DFT results

An ordered alloy with C on 1 of 8 Ga sites in GaAs (space group F-43m, cubic) (modeled as electrically neutral Ga<sub>7</sub>CAs<sub>8</sub> in a F-43m cell) was studied in RPBE, where its average cell edge a reduced to the host unit cell equals 5.699 Å.

An ordered alloy with O on 1 of 16 Si sites in Si (space group Fd-3m, cubic) (neutral Si15O cell of symmetry Imm2) was studied in DFT (r2SCAN), where its average cell edge a reduced to the host unit cell equals 5.533 Å, its mean lattice constant b (of the host's cell) equals 5.366 Å, its mean cell parameter c, normalised to the host cell equals 5.366 Å, its averaged lattice parameter α (host-cell basis) equals 88.46 deg and its volume change per O atom relative to the pure host equals -3.5 Å3.

Within DFT-PBEsol, an ordered alloy with Si on 1 of 8 N sites in GaN (space group P6<sub>3</sub>mc, hexagonal) (wurtzite, charge-neutral Ga<sub>8</sub>N<sub>7</sub>Si supercell, space group P3m1) is found to have an average cell edge a reduced to the host unit cell of 3.266 Å and a mean cell parameter c, normalised to the host cell of 5.412 Å.

An ordered alloy with Sn on 1 of 2 Ge sites in Ge (space group Fd-3m, cubic) (modeled as electrically neutral GeSn in a F-43m cell) was studied in DFT-PBEsol, where its average cell edge a reduced to the host unit cell equals 6.115 Å.